Computed values

We ran optB88-vdW on rhombohedral SrGaB₂O₆ (R3̄) (+1% biaxial strain in the (0001) plane) and found that its density of electronic states g(E) within roughly 0.2 eV on either side of the Fermi level is 0.757 states/eV per atom. We ran rev-vdW-DF2 on Ru5Ni (P-6m2) (on the lattice of Ru5Pt) and found that its density of electronic states g(E) within roughly 0.2 eV on either side of the Fermi level is 1.090 states/eV per atom. We ran DFT (LDA) on trigonal Hf₂O (P3̄m1) and found that its density of electronic states g(E) within roughly 0.2 eV on either side of the Fermi level is 0.254 states/eV per atom and its average Fermi velocity is 6.140 10⁵ m/s. We ran DFT (LDA) on Sn5GeSi3C (Cm) and found that its density of electronic states g(E) within roughly 0.2 eV on either side of the Fermi level is 0.045 states/eV per atom.